Crystal & Symmetry & Case & Theory & Remark & Result \\
\hline
TaNbMoMn & F-43m & neutral manganese-on-molybdenum antisite defect, calculated in a cell of 32 atoms & optPBE-vdW & - & density of states within about 0.4 eV of the Fermi level 0.705 states/eV per atom \\
Si$_{8}$Ge$_{5}$Sn$_{3}$ & P1 & - & BEEF-vdW & - & density of states within about 0.4 eV of the Fermi level 0.101 states/eV per atom \\
NbW$_{2}$Mo$_{5}$ & I4/mmm & - & AM05 & - & density of states within about 0.4 eV of the Fermi level 0.504 states/eV per atom \\
ZrV4Mo & F-43m & - & optB86b-vdW & - & density of states within about 0.4 eV of the Fermi level 1.315 states/eV per atom \\
MnCoNiSe$_{3}$ & - & chlorine at the selenium position (next to 2 Mn and 3 Ni) in a sheet, 1 of 18 replaced & r2SCAN meta-GGA & doubtful & density of states within about 0.4 eV of the Fermi level 0.557 states/eV per atom; spin polarisation near the Fermi level 31.96 %; net spin moment of the cell 27.55 μB; largest spin moment on one atom 3.940 μB \\
MoIr$_{2}$Al$_{8}$ & Immm & - & mTASK & - & density of states within about 0.4 eV of the Fermi level 0.206 states/eV per atom \\
CaPd$_{6}$As$_{4}$ & P-6m2 & - & HSE06 hybrid DFT & - & density of states within about 0.4 eV of the Fermi level 0.398 states/eV per atom \\
Pt2In3 & P-3m1 & Hf substituting for In (6-fold site), 1 in 18 & r2SCAN meta-GGA & - & density of states within about 0.4 eV of the Fermi level 0.257 states/eV per atom \\
CsCl-type RhIn & - & silver at the indium position, 1 of 16 replaced & DFT (PBEsol) & - & density of states within about 0.4 eV of the Fermi level 0.425 states/eV per atom \\
WC-type ZrSe & P-6m2 & neutral hydrogen at an interstitial site, calculated in a cell of 54 atoms & GFN1-xTB (tight binding) & - & density of states within about 0.4 eV of the Fermi level 2.979 states/eV per atom \\
Sc$_{3}$PdAg$_{2}$ & P4/mmm & - & optB88-vdW & - & density of states within about 0.4 eV of the Fermi level 0.936 states/eV per atom \\
LaAgAl$_{4}$Ge$_{2}$ & R-3m & neutral germanium vacancy, calculated in a cell of 32 atoms & HSE06 hybrid DFT & - & density of states within about 0.4 eV of the Fermi level 0.226 states/eV per atom \\
TiMoS$_{2}$Se$_{2}$ & P3m1 & neutral titanium vacancy, calculated in a cell of 24 atoms & HSE06+D3(BJ) & doubtful: the cell, or its vacuum, may be too small for this result & density of states within about 0.4 eV of the Fermi level 0.013 states/eV per atom \\
U$_{3}$Au$_{3}$Sn$_{4}$ & I-43d & - & HSE06 hybrid DFT & not the ground state & density of states within about 0.4 eV of the Fermi level 0.402 states/eV per atom; spin polarisation near the Fermi level -32.86 %; largest spin moment on one atom 2.070 μB \\
Zr$_{2}$Ta$_{2}$WC$_{5}$ & Cm & neutral zirconium vacancy (site 1 of 2), calculated in a cell of 30 atoms & vdW-DF2 & - & density of states within about 0.4 eV of the Fermi level 0.247 states/eV per atom \\
Pd2Sn & P-62m & - & DFT (PBEsol) & - & density of states within about 0.4 eV of the Fermi level 0.314 states/eV per atom \\
YPt4Ga2Al & R-3m & Pd substituting for Pt (4-fold site), 1 in 16 & r2SCAN meta-GGA & - & density of states within about 0.4 eV of the Fermi level 0.273 states/eV per atom \\
Ru$_{3}$IrCu$_{2}$Al$_{6}$ & P4mm & neutral ruthenium vacancy (site 1 of 3), calculated in a cell of 48 atoms & r2SCAN+SOC & - & density of states within about 0.4 eV of the Fermi level 0.368 states/eV per atom \\
Hf$_{12}$TiAl$_{3}$ & P4/mmm & - & r2SCAN meta-GGA & - & density of states within about 0.4 eV of the Fermi level 0.932 states/eV per atom \\
Sr4Ti4O11 & Pmm2 & - & r2SCAN meta-GGA & - & density of states within about 0.4 eV of the Fermi level 0.240 states/eV per atom; spin polarisation near the Fermi level 29.01 %; largest spin moment on one atom 0.268 μB \\
YGaAl$_{2}$ & P4/mmm & neutral interstitial yttrium, calculated in a cell of 32 atoms & HSE06 hybrid DFT & - & density of states within about 0.4 eV of the Fermi level 0.347 states/eV per atom \\
Mg3IrZn8 & P3m1 & Ag substituting for Mg (next to 4 Mg and 12 Zn), 1 in 9 & DFT (PBEsol) & - & density of states within about 0.4 eV of the Fermi level 0.241 states/eV per atom \\
Fe$_{3}$Co$_{4}$ & I4/mmm & neutral cobalt-on-iron antisite defect (site 1 of 2), calculated in a cell of 35 atoms & r2SCAN+rVV10 & - & density of states within about 0.4 eV of the Fermi level 0.492 states/eV per atom; spin polarisation near the Fermi level -47.18 %; net spin moment of the cell 79.71 μB; largest spin moment on one atom 3.067 μB \\
CuMoO$_{4}$-III & - & - & DFT-LDA & not the ground state & density of states within about 0.4 eV of the Fermi level 0.358 states/eV per atom; largest spin moment on one atom 0.000 μB \\
Sr2Ru2As2N & C2/m & Sb substituting for As, 1 in 8 & HSE06 hybrid DFT & - & density of states within about 0.4 eV of the Fermi level 0.386 states/eV per atom \\
Pd$_{2}$B & Pnnm & titanium at the palladium position, 1 of 16 replaced & DFT (PBEsol) & - & density of states within about 0.4 eV of the Fermi level 0.340 states/eV per atom \\
Pd$_{2}$InO$_{4}$ & I4$_{1}$/a & - & AM05 & - & density of states within about 0.4 eV of the Fermi level 0.371 states/eV per atom \\
Ru$_{6}$CoCuAl$_{8}$ & P4/mmm & gold at the cobalt position, 1 of 4 replaced & DFT (PBEsol) & - & density of states within about 0.4 eV of the Fermi level 0.585 states/eV per atom \\
Co2FeAl & Fm-3m & Cd substituting for Co, 1 in 16 & MGGAC & - & density of states within about 0.4 eV of the Fermi level 0.255 states/eV per atom; spin polarisation near the Fermi level 30.44 %; net spin moment of the cell 42.96 μB; largest spin moment on one atom 3.037 μB \\
YAlGe & I4/mmm & - & DFT (PBEsol) & - & density of states within about 0.4 eV of the Fermi level 0.418 states/eV per atom \\
Ag$_{2}$Cu$_{3}$Al$_{8}$ & Cmmm & - & r2SCAN+D3(BJ)-ATM & - & density of states within about 0.4 eV of the Fermi level 0.238 states/eV per atom \\
Y$_{2}$Pd$_{6}$Sb$_{3}$ & P31m & indium at the antimony position, 1 of 9 replaced & r2SCAN meta-GGA & - & density of states within about 0.4 eV of the Fermi level 0.409 states/eV per atom \\